crystal; space group; case; theory; remark; result
free pair of neutral fluorine and yttrium atoms; -; lowest-energy electronic solution found, head-on encounter, energy as ECM; scalar-relativistic ωB97M-V; not checked against measurements; "classical turning point at 1000 eV 0.4468 Å; classical turning point at 3000 eV 0.2918 Å"
CF3COOH adsorbate on a bare silicon (100) substrate, p(2×2) buckled-dimer surface; -; coverage 0.85 per nm², reacted: split into C2O2F3 (on Si) and H (on Si), 1 O-H bond opened; rev-vdW-DF2//r2SCAN+rVV10; "the same calculation in r2SCAN+rVV10 missed its lab check; other products may be lower"; E_ads for reactive adsorption from the gas phase (negative if exothermic) -2.62 eV
bare (110) face of molybdenum; -; "reaction MoO2(acac)2 → C10H13MoO6* + H* (by C-H scission; MoO2(acac)2 = bis(acetylacetonato)dioxomolybdenum) at a full inhibitor layer of (dimethylamino)trimethylsilane (bound by SiMe3(NMe2) → SiC5H14N* + ½ H2; 2.0 per nm²), less one molecule per cell,, supercell area of 1.54 nm²"; r2SCAN+rVV10; -; "qB(reacting Mo, TS) from Bader charge analysis 0.24 e; qB(reacting C, TS) from Bader charge analysis -0.13 e; qB(reacting H, TS) from Bader charge analysis -0.18 e"
bare a-InGaZnO4; -; "C atom (in C2H6Al; bonded to 3 H and Al, and to Zn of the surface) of reacted AlMe3 (split into C2H6Al (on O and Zn) and CH3 (on In)), adsorption density 0.86 nm⁻²"; PBEsol ΔSCF on r2SCAN+rVV10 geometries; "not checked against measurements; one small patch, and a learned potential made the glass; other products may be lower"; ΔBE(C 1s) vs. C bonded to 3 H and Al in AlMe3(g) 0.50 eV
the gas-phase dissociation AlCl3(NHMe2) → AlCl3 + HNMe2; -; -; PBE0-D3(BJ)//ωB97X-D3(BJ); not checked against measurements; bond dissociation energy (BDE) at 0 K 1.86 eV
C; Fd-3m, cubic; substitutional chlorine, q = +2, S = 1/2, approximately C_3v symmetry; DD-PBE0 on HSE06 geometries; -; "summed spin population Σρ(C) 0.81 electrons; summed spin population Σρ(Cl) 0.19 electrons"
amorphous SiO2 with 4.1 OH per nm²; -; "reaction C2H3O2* + NH3 → AcOH + NH2* at a full inhibitor layer of acetic acid (bound by AcOH + OH* → C2H3O2* + H2O; 3.4 per nm²), 1.45 nm² cell, gas at 10 Pa"; transition-state theory on rev-vdW-DF2//r2SCAN+rVV10; "r2SCAN+rVV10 missed its lab check on layers' densities and losses; one patch of a glass that a learned potential made; the slab has a lower form"; "Arrhenius desorption energy E_des of the gaseous product, T = 250 °C 0.44 eV; log10 of the rate coefficient for desorption of the gaseous product in s⁻¹ at 250 °C 12.5"
gaseous AlBr3(NCMe); -; name: (acetonitrile)tribromoaluminium; ωB97X-D3(BJ); -; "Hirshfeld charge q(Al) 0.35 e; charge on each bromine atom by Hirshfeld partitioning -0.23 e; Hirshfeld charge on the acetonitrile ligand 0.33 e"
scission of surface-bound Ni(CH2CHCH2)(CH2CHCH) into surface-bound Ni(CH2CHCH2) and CH2CHCH on the Al/Ni termination of NiAl(110); -; -; r2SCAN+rVV10//rev-vdW-DF2; "the same calculation in rev-vdW-DF2 missed its lab check; the saddle has no imaginary mode on a rigid slab"; activation barrier relative to the adsorbed reactant 0.66 eV
reaction of the H2PO4⁻ anion with In(OH)2(H2O)–OIn(OH)2(H2O) (model compound for In2O3) that cleaves the In–O linkage in water; -; 3 additional explicit H₂O, etchant at 1 mol L⁻¹, path starting with binding of the new group at the metal center; ωB97M-V/SMD//B3LYP-D4; "this method missed its lab check; includes the metal's uptake of water; the metal may hold too few waters; forms with a further bridge, which can be much lower, were left out"; "Gibbs free energy of the reactant complex relative to the separated reactants at 25 °C -37.0 kJ mol⁻¹; Gibbs energy of activation Δ‡G for TS1 measured from the isolated reactants (formation of the In-O bond, 25 °C) -29.4 kJ mol⁻¹; ΔG(INT1) at 25 °C relative to separated reactants (scissile bond intact, incoming non-water ligand coordinated to the metal) -89.6 kJ mol⁻¹; G(TS2) − G(separated reactants) for the In–O bond-forming and H-transfer step at 25 °C -85.6 kJ mol⁻¹; G(INT2) − G(separated reactants) at 25 °C (bond intact, new non-aqua ligand on the metal) -88.1 kJ mol⁻¹; relative Gibbs energy of TS3 (In-O scission, 25 °C, separated reactants = 0) -42.8 kJ mol⁻¹"
monoclinic HfO2; P21/c, monoclinic; substitutional molybdenum on the hafnium site, Q = -2, S = 1, ~C1; HSE06; this charge is never the stable one; "summed spin population Σρ(Hf) -0.08 electrons; summed spin population Σρ(Mo) 1.79 electrons; summed spin population Σρ(O) 0.28 electrons"
gaseous BMe2(OAc); -; name: (acetato)dimethylborane; B2GP-PLYP-D3(BJ)//ωB97X-D3(BJ); "not checked against measurements; the ion is at best metastable; a dipole-bound anion wouldn't show in this basis"; AEA -0.37 eV
non-crystalline In–Ga–Zn oxide with [In]:[Ga]:[Zn] = 2:1:1; -; O atom (bonded to 4 In at 2.13 to 2.29 Å), quenched, defect-free, sample ID 3; r2SCAN; "such values missed their lab check; a learned potential made the glass"; "electric quadrupole coupling constant C_Q of the O-17 nucleus -2.05 MHz; EFG asymmetry parameter η 0.39"
dissociative electron attachment to gas-phase Co(OAc) giving Co⁻ + OAc; -; -; B2GP-PLYP-D3(BJ)//ωB97X-D3(BJ); "not checked against measurements; spin-contaminated; an electronic state is unsure"; thermodynamic threshold energy at 0 K 2.43 eV
rutile TiO2; -; (110) film strained 25% of the way to the lattice of RhO2, space group Ima2; r2SCAN+rVV10; "not checked against measurements; its symmetry isn't settled"; "elastic strain energy relative to the stress-free state 5.4 meV per formula unit; ⟨σ∥⟩ (tension positive) 1.5 GPa; εin-plane imposed through the basal lattice constant (tensile strain positive) -0.61 %; in-plane strain imposed via lattice parameter c (positive = tensile) 1.14 %"
an isolated pair of neutral Kr and Rh atoms; -; lowest electronic state found, relative to the separate atoms; scalar-relativistic CCSD(T); not checked against measurements; "interatomic potential at 1.1 Å 118.0 eV; interatomic potential at 1.2 Å 75.07 eV; interatomic potential at 1.3 Å 48.28 eV; interatomic potential at 1.4 Å 31.27 eV; interatomic potential at 1.5 Å 20.28 eV; interatomic potential at 1.6 Å 13.10 eV"
H impurity replacing O at the 180° DW on (010) in the polar o-phase (Pca2_1) of Hf0.5Zr0.5O2; -; for a defect in the +1 charge state on the 3-fold oxygen site at (0.25, 0.75, 0.25) of the nonpolar parent cell, one per 53 Å² of wall, cation layers alternating along c, tetragonal distortion unreversed, polar layers in registry, wall advancing without O leaving its cation tetrahedron; PBEsol on r2SCAN+rVV10 geometries; "not checked against measurements; uncorrected for its images' field, which can attract the wall"; "domain-wall step barrier through the defect, easier direction 0.054 eV; activation energy of the single wall step that crosses the defect, taken in the harder direction 0.076 eV; overall migration barrier of the domain wall past the defect in the easier direction 0.178 eV; largest overall uphill energy for the domain wall to get past the defect, harder of the two directions 0.202 eV"
(2×2)-O_hcp/Ru(0001) at θ_O = 0.25; -; "F atom (in C4F5; bonded to C, and to Ru of the surface) of reacted hexafluorobutadiene (split into F (on Ru) and C4F5 (on O and Ru)), adsorption density 0.99 nm⁻²"; r2SCAN+rVV10; other products may be lower; "internuclear distance of the fluorine-carbon bond 1.45 Å; F–Ru bond length to the surface 2.26 Å; vertical position with respect to the top non-H surface atom prior to adsorption 1.0 Å"
the gas-phase reaction MoO2(acac)2 → MoO2(acac) + acac; -; acac: acetylacetonate; ωB97M-V//PBE0-D3(BJ); not checked against measurements; ΔrH(298 K) 296.3 kJ mol⁻¹
gaseous SiH2(NMe3); -; name: dihydrido(trimethylamine)silicon; binary-encounter-Bethe (BEB) theory on Hartree-Fock orbitals with an ωB97M-V threshold; not checked against measurements; "total electron-impact ionization cross section at 8 eV 0.365 Å²; total electron-impact ionization cross section at 10 eV 1.31 Å²; total electron-impact ionization cross section at 12 eV 2.20 Å²; total electron-impact ionization cross section at 15 eV 3.67 Å²; total electron-impact ionization cross section at 20 eV 6.73 Å²; total electron-impact ionization cross section at 30 eV 11.2 Å²"
EtSH adsorbed on bare β-Si3N4(0001); -; molecular adsorption, coverage 0.67 nm⁻²; r2SCAN+rVV10; "the surface is metastable, as it has a lower form; at best metastable, as a reacted form is lower in r2SCAN+rVV10"; "shortest bond from adsorbate S to surface Si 2.28 Å; largest adsorption-induced change in S-C bond length 0.021 Å; largest adsorption-induced change in S-H bond length 0.011 Å"
amorphous-phase Zr2Al2O7; -; reaction Zr-O + HF → Zr-F + H-O of one molecule with one Zr-O bond, at one 2.22 Å bond picked for a low product, with the attacked Zr bonded to 7 O, and the leaving O to 3 Zr at angles of 87° and 104° to the bond, in the product; r2SCAN+rVV10; "a learned potential made the glass; other bonds change too; the molecule splits at another bond first"; "Zr(attacked)–O(leaving) distance 3.72 Å; internuclear distance r between the attacked zirconium and the fluorine of the attacking molecule 2.37 Å; distance between the F of the molecule and the transferred H 2.90 Å; distance of the transferred hydrogen atom from the leaving oxygen atom 0.99 Å"
monoclinic ZrO2; P21/c, monoclinic; substitutional rhenium on the zirconium site, spin magnetic moments of 1 and 0 μB in charge states -4 and -5, respectively; DD-r2SCAN; "one charge is never the lowest (negative U); such values missed their lab check"; "energy released on relaxing charge state -4 from the equilibrium geometry of charge state -5 to its own 0.79 eV; electron–phonon coupling strength (Huang–Rhys factor) in charge state -4, from the geometry of charge state -5 18; effective phonon energy at charge -4, -4/-5 configuration coordinate 34 meV; energy released on relaxing charge state -5 from the equilibrium geometry of charge state -4 to its own 0.74 eV; electron–phonon coupling strength (Huang–Rhys factor) in charge state -5, from the geometry of charge state -4 17; effective phonon energy at charge -5, -4/-5 configuration coordinate 34 meV"
tetragonal P42/nmc Hf0.5Zr0.5O2 with Y and Ta substituting 6.25% and 6.25% of the cations, respectively; -; in-plane lattice fixed to the polar phase's (001) plane at 0% biaxial strain, most stable orientation of this phase, one Hf14Zr14Y2Ta2O64 special quasirandom structure; r2SCAN+rVV10; -; "effective number of nearest neighbors of Y 7.6; d_mean(Y), bond length 2.306 Å; effective number of nearest neighbors of Hf 6.3; d_mean(Hf), bond length 2.125 Å; effective number of nearest neighbors of Zr 6.6; d_mean(Zr), bond length 2.149 Å"